Q: What does r²SCAN give for TaNb2Al2 [P4/mbm]?
A: The states at the Fermi level is 0.33 per eV per atom.

Task: estimate the r2SCAN+rVV10 result for Y2GeSe [R-3m].
Answer: states at the Fermi level 0.13 per eV per atom

Q: What does r²SCAN give for Sc3CuAl3Sn2 [P-62m]?
A: The states at the Fermi level is 0.46 per eV per atom.

Task: estimate the r²SCAN result for pyrochlore-type PbTcO3.
Answer: states at the Fermi level 0.20 per eV per atom

Q: What does r²SCAN give for Ag4TeS [Imma]?
A: The states at the Fermi level is 0.012 per eV per atom.

Q: What does r²SCAN give for CuInAl [P4/nmm]?
A: The states at the Fermi level is 0.28 per eV per atom.

Task: estimate the r²SCAN result for La2Pt4AuP3 [P-4m2].
Answer: states at the Fermi level 0.50 per eV per atom

Task: estimate the r²SCAN result for Sc3GaN [Pm-3m].
Answer: states at the Fermi level 0.44 per eV per atom

Task: estimate the r²SCAN result for Ba6IrPd2 [Pnnm].
Answer: states at the Fermi level 0.64 per eV per atom

Q: What does r²SCAN give for MgZrPd [P-62m]?
A: The states at the Fermi level is 0.79 per eV per atom.

Q: What does r²SCAN give for beta-V4As3?
A: The states at the Fermi level is 0.42 per eV per atom.

Task: estimate the r²SCAN result for ErFe6Ge6 [P6/mmm].
Answer: states at the Fermi level 0.40 per eV per atom

Q: What does r²SCAN give for Ba2SrPt7B2 [R-3m]?
A: The states at the Fermi level is 0.18 per eV per atom.

Task: estimate the r²SCAN result for Y2AgAl3 [Cm].
Answer: states at the Fermi level 0.46 per eV per atom

Q: What does r²SCAN give for Ti2RuPt [Cmcm]?
A: The states at the Fermi level is 0.68 per eV per atom.

Task: estimate the r²SCAN result for CrHf2S4 [C2/m].
Answer: states at the Fermi level 0.30 per eV per atom

Q: What does r²SCAN give for Ca2Zn3Al [Cm]?
A: The states at the Fermi level is 0.38 per eV per atom.

Q: What does r²SCAN give for Y4GeSe2S [P2/m]?
A: The states at the Fermi level is 0.32 per eV per atom.

Task: estimate the r²SCAN result for Ag5Se2F2 [C2/m].
Answer: states at the Fermi level 0.14 per eV per atom

Task: estimate the r2SCAN+rVV10 result for LaBiS [I4/mmm].
Answer: states at the Fermi level 0.089 per eV per atom

Q: What does r²SCAN give for Ta2Nb6W [P-1]?
A: The states at the Fermi level is 1.17 per eV per atom.

Q: What does r²SCAN give for TbZn3 [Pnma]?
A: The states at the Fermi level is 0.43 per eV per atom.

Q: What does r²SCAN give for Ni3Au2Al2 [R-3m]?
A: The states at the Fermi level is 0.49 per eV per atom.

Q: What does r²SCAN give for Sc2RuSn [P4/mmm]?
A: The states at the Fermi level is 0.28 per eV per atom.